| compound | space group | case | functional | remark | result |
|---|---|---|---|---|---|
| PdCoCaGe2 | I-4m2 | - | PBEsol+DMFT | - | largest persistent d-electron local moment in the paramagnet 0.424 μB; maximum instantaneous local moment of a d shell 1.458 μB |
| VLaO3 | Pnma | - | PBEsol+DMFT | not the ground state | largest persistent d-electron local moment in the paramagnet 1.886 μB; maximum instantaneous local moment of a d shell 2.122 μB |
| Ni2Sr2As2N | C2/m | - | PBEsol+DMFT | - | largest persistent d-electron local moment in the paramagnet 0.098 μB; maximum instantaneous local moment of a d shell 1.082 μB; quasiparticle mass enhancement factor m*/mb 1.241 |
| RuMg2H6 | Fm-3m | - | PBEsol+DMFT | - | largest persistent d-electron local moment in the paramagnet 0.000 μB; maximum instantaneous local moment of a d shell 1.200 μB |
| TiAl3-type Pt3V | - | - | PBEsol+DMFT | - | largest persistent d-electron local moment in the paramagnet 0.645 μB; maximum instantaneous local moment of a d shell 1.971 μB |
| Sc4HfTiO10 | Cm | - | PBEsol+DMFT | - | largest persistent d-electron local moment in the paramagnet 0.002 μB; maximum instantaneous local moment of a d shell 1.163 μB |
| CrSi4P4 | P1 | substitutional S on the P site (SP) (site 1 of 4), sublattice concentration 1/16 | PBEsol+DMFT | - | largest persistent d-electron local moment in the paramagnet 2.183 μB; maximum instantaneous local moment of a d shell 2.692 μB |
| CuNiSr2P2 | P-6m2 | - | PBEsol+DMFT | - | largest persistent d-electron local moment in the paramagnet 0.172 μB; maximum instantaneous local moment of a d shell 0.956 μB; quasiparticle mass enhancement factor m*/mb 1.387 |
| FeBaSi3 | I4mm | (100) face, 8.5-Å-thick slab | PBEsol+DMFT | - | largest persistent d-electron local moment in the paramagnet 1.884 μB; maximum instantaneous local moment of a d shell 2.318 μB; quasiparticle mass enhancement factor m*/mb 2.339 |
| MoSi7C8 | P3m1 | - | PBEsol+DMFT | - | largest persistent d-electron local moment in the paramagnet 0.123 μB; maximum instantaneous local moment of a d shell 1.742 μB |
| Al2Rh2FeMnTi2 | P-4m2 | neutral Fe antisite on the Mn site (FeMn), supercell of 32 atoms | PBEsol+DMFT | - | largest persistent d-electron local moment in the paramagnet 2.617 μB; maximum instantaneous local moment of a d shell 2.965 μB |
| Fe3GeTe2 | P63/mmc | - | PBEsol+DMFT | - | largest persistent d-electron local moment in the paramagnet 1.843 μB; maximum instantaneous local moment of a d shell 2.364 μB; quasiparticle mass enhancement factor m*/mb 3.397 |
| Hg2CuTi-type CoMn2Ge | - | substitutional Mg on the Mn site (MgMn) (next to 4 Ge and 4 Mn), x_Mg = 25% | PBEsol+DMFT | - | largest persistent d-electron local moment in the paramagnet 3.184 μB; maximum instantaneous local moment of a d shell 3.393 μB |
| ZnFe5 | Cmmm | (010) face, 5.9-Å-thick slab | PBEsol+DMFT | - | largest persistent d-electron local moment in the paramagnet 2.336 μB; maximum instantaneous local moment of a d shell 2.624 μB |
| GaFe6Ge | P-6m2 | neutral missing Fe atom (VFe) (site 1 of 2), supercell of 24 atoms | PBEsol+DMFT | - | largest persistent d-electron local moment in the paramagnet 1.558 μB; maximum instantaneous local moment of a d shell 2.223 μB |
| WMoCrC3 | P-6 | Ti substituting for Cr, 1 in 6 | PBEsol+DMFT | - | largest persistent d-electron local moment in the paramagnet 0.156 μB; maximum instantaneous local moment of a d shell 1.855 μB |
| Ga2CuRh4Cr | P4/mmm | substitutional Ge on the Ga site (GeGa) (site 2 of 2), sublattice concentration 1/8 | PBEsol+DMFT | - | largest persistent d-electron local moment in the paramagnet 2.986 μB; maximum instantaneous local moment of a d shell 3.308 μB |
| Sn4Ni2Pd | R-3m | - | PBEsol+DMFT | - | largest persistent d-electron local moment in the paramagnet 0.040 μB; maximum instantaneous local moment of a d shell 0.955 μB; quasiparticle mass enhancement factor m*/mb 1.109 |
| B2 CoSi | - | substitutional Pd on the Co site (PdCo), sublattice concentration 1/16 | PBEsol+DMFT | - | largest persistent d-electron local moment in the paramagnet 0.271 μB; maximum instantaneous local moment of a d shell 1.324 μB |
| Ru4RhNi3 | Imm2 | - | PBEsol+DMFT | - | largest persistent d-electron local moment in the paramagnet 0.176 μB; maximum instantaneous local moment of a d shell 1.587 μB; quasiparticle mass enhancement factor m*/mb 1.373 |
| PbCo3Ir3Mn3Si2 | Imm2 | - | PBEsol+DMFT | - | largest persistent d-electron local moment in the paramagnet 3.414 μB; maximum instantaneous local moment of a d shell 3.593 μB |
| CaRh2Si2 | I4/mmm | Al substituting for Si, 1 in 10 | PBEsol+DMFT | - | largest persistent d-electron local moment in the paramagnet 0.054 μB; maximum instantaneous local moment of a d shell 1.140 μB |
| ScFe5Ga7 | Cm | neutral Fe vacancy (next to 4 Fe and 6 Ga), 26-atom cell | PBEsol+DMFT | - | largest persistent d-electron local moment in the paramagnet 1.815 μB; maximum instantaneous local moment of a d shell 2.323 μB |
| Ti2CSb | R-3m | - | PBEsol+DMFT | - | largest persistent d-electron local moment in the paramagnet 0.150 μB; maximum instantaneous local moment of a d shell 1.588 μB; quasiparticle mass enhancement factor m*/mb 1.144 |